{"formula": "FeSb (iron monoantimonide)", "sg": "#194", "xc": "WC", "density of states within about 0.2 eV of the Fermi energy [states/eV per atom]": 0.859, "⟨v_F⟩ [10⁵ m/s]": 3.376, "DOS spin polarization near E_F [%]": -35.12, "largest local spin magnetic moment μ_spin [Bohr magnetons]": 1.185}
{"formula": "Co₄Fe₅Mn", "sg": "#123", "xc": "PBE", "calculated energy band gap [eV]": 0.0}
{"formula": "ordered MoS₁.₇₅Se₀.₂₅", "sg": "#156", "case": "biaxially strained by -1.5% in the (0001) plane", "xc": "PBE+D3(BJ)", "volume [Å^3/atom]": 17}
{"formula": "Hf3ZrO8", "sg": "Pmm2", "case": "+1% uniaxial strain along [001]", "xc": "LDA", "a [Å]": 3.532, "b [Å]": 7.063, "cell length c [Å]": 5.136, "volumetric mass density [g/cm³]": 9.780, "average nearest-neighbor distance [Å]": 2.051, "min. Zr–1NN distance [Å]": 2.064}
{"formula": "MnAg3", "sg": "Cmmm", "xc": "PET-OMat-S (machine-learned potential)", "remark": "not the ground state", "formation enthalpy [eV atom⁻¹]": 0.2}
{"formula": "In3Al2P5", "sg": "R3m", "xc": "PBE", "formation enthalpy [eV atom⁻¹]": -0.4}
{"formula": "beta-germanium nitride", "sg": "#176", "xc": "HSE03", "calculated minimum direct band gap [eV]": 3.251}
{"formula": "SSeTi", "sg": "#12", "case": "keeping the HfSSe lattice", "xc": "r²SCAN+rVV10", "calculated minimum direct band gap [eV]": 0.506}
{"formula": "HfMoSe₆Sn", "sg": "#156", "xc": "LDA", "density of states within about 0.2 eV of the Fermi energy [states/eV per atom]": 0.252}
{"formula": "CGeSiSn", "sg": "#8", "xc": "PBE", "density of states within about 0.2 eV of the Fermi energy [states/eV per atom]": 0.306}
{"formula": "Be (beryllium)", "sg": "#194", "case": "biaxially strained by +0.8% in the (0001) plane", "xc": "AM05", "remark": "doubtful", "wavenumber of the lowest-lying optical phonon at the Brillouin zone centre (negative if imaginary) [1/cm]": 493.9}
{"formula": "GeO₆Si₂", "sg": "#21", "case": "biaxially strained by +1.2% in the (100) plane", "xc": "PBE0@PBE", "calculated minimum direct band gap [eV]": 7.258}